| formula | system | functional | remark | oxygen-17 quadrupolar coupling C_Q [MHz] |
|---|---|---|---|---|
| amorphous indium zinc oxide with an atomic In:Zn ratio of 2:1 | O atom (bonded to 2 In and 2 Zn; 3.80 Å from the defect) at an O vacancy holding two H (charge +2; as one H on metal and a hydroxyl; the missing O was bonded to 4 In; nearest metals In at 1.9 Å, In at 2.0 Å, In at 2.4 Å, In at 2.6 Å and In at 3.3 Å) | HSE06 on r²SCAN geometries | such values missed their lab check; a learned potential made the glass; includes a lasting rearrangement of the glass | -3.06 |